Simulation summary

[PBEsol+DMFT] PdPbCl6 (space group No. 166): maximum long-time d-shell magnetic moment in the paramagnetic phase = 0.025 μ_B, largest instantaneous d-shell moment m_inst = 1.065 μ_B
[DFT-PBEsol] Ba2Cu3P (space group No. 25): intrinsic resistivity at 300 K = 32 μΩ·cm